- orthorhombic Nd2Zn3Ge6 (neodymium zinc germanide) in Cmcm: r²SCAN plasma frequency 2.88 eV, rms Fermi velocity 5.49 ×10⁵ m/s, resistivity times mean free path 35.9 ×10⁻¹⁶ Ω m², lowest plasma frequency 1.65 eV, highest plasma frequency 3.45 eV, resistivity times mean free path along best axis 26.6 ×10⁻¹⁶ Ω m²
- rhombohedral FeTi3S6 (iron titanium sulfide) in R-3: r²SCAN plasma frequency 1.70 eV, rms Fermi velocity 2.43 ×10⁵ m/s, resistivity times mean free path 44.7 ×10⁻¹⁶ Ω m², lowest plasma frequency 1.18 eV, highest plasma frequency 1.90 eV, resistivity times mean free path along best axis 37.0 ×10⁻¹⁶ Ω m²
- tetragonal Rh4Pt2In2B (rhodium platinum indium boride) in I4/mmm: r²SCAN plasma frequency 4.40 eV, rms Fermi velocity 3.67 ×10⁵ m/s, resistivity times mean free path 9.98 ×10⁻¹⁶ Ω m², lowest plasma frequency 4.23 eV, highest plasma frequency 4.73 eV, resistivity times mean free path along best axis 9.06 ×10⁻¹⁶ Ω m²
- Sr2Pd4GaGe3 in P-4m2: r²SCAN plasma frequency 4.80 eV, rms Fermi velocity 5.89 ×10⁵ m/s, resistivity times mean free path 13.0 ×10⁻¹⁶ Ω m², lowest plasma frequency 3.57 eV, highest plasma frequency 5.31 eV, resistivity times mean free path along best axis 10.3 ×10⁻¹⁶ Ω m²